{"compound": "TiVCSi", "space_group": "P-3m1, no. 164", "method": "r2SCAN", "a-axis length [Å]": 2.997, "lattice constant c [Å]": 12.35, "theoretical density [g cm⁻³]": 4.804, "mean NN distance [Å]": 2.191, "minimum first-shell distance around V [Å]": 2.041, "maximum distance from V to its first-shell neighbors [Å]": 2.041}